Compound & System & Theory & Remark & E(impurity at interface) − E(impurity in bulk Si) [eV] & Energy to transfer the dopant from the NiSi2 interior to the interface [eV] & Solute partitioning energy from silicon into NiSi2 [eV] & Change in n-type Schottky barrier height (doped − undoped) [eV] \\
\hline
Si(001)/NiSi2(001) heterointerface with Se atoms occupying Si sites & 1.69×10¹⁴ cm⁻² & r²SCAN & a lone dopant may differ; an idealized interface; this method failed its lab check & -0.40 & -0.72 & 0.32 & -0.03 \\